DFT results

OFR2 gives chalcopyrite MgGeP2 (P = 4.5 GPa) a volume of 20.6 Å³/atom.